orthorhombic Al$_{4}$NAs$_{3}$ (Amm2) (at p = 2 GPa) was studied in PET-MAD-S 1.6 (machine-learned potential), where its volume per atom equals 19 Å³ per atom.

Li3BiO4 (P2/c) was studied in r²SCAN (remark: doubtful), where its directionally averaged hole effective mass (harmonic mean) equals 1.821 m₀.